Computed values

Task: estimate the rev-vdW-DF2 result for the decomposition of surface-bound CH3CH2C to surface-bound CH3CHC and hydrogen adatom on Rh(111) (remark: this method missed its lab check).
Answer: intrinsic activation energy of the surface step, from the adsorbed reactant 0.76 eV

Q: What does r2SCAN molecular dynamics give for the recoil ejection of CH3 from the surface of Si(111), with one CH3 on each top Si atom (kick along the outward normal to the group CH3 as a whole, which has 1 C-Si bond to the surface and whose C lies 0.40 Å below the highest atom, 1.15 nm² cell at 0 K, one trajectory after a recoil of 3.687 eV)?
A: The restoring force on the CH3 group at t = 8.21 fs is 2.70 eV/Å, the restoring force on the CH3 group at t = 18.71 fs is 2.06 eV/Å, the restoring force on the CH3 group at t = 32.21 fs is 0.90 eV/Å, the restoring force on the CH3 group at t = 51.71 fs is 0.42 eV/Å and the restoring force on the CH3 group at t = 77.21 fs is 0.21 eV/Å.